Computed values

When In2Au5Sb2 [P-3m1] is calculated with HSE06, the calculated bandgap is 0.00 eV.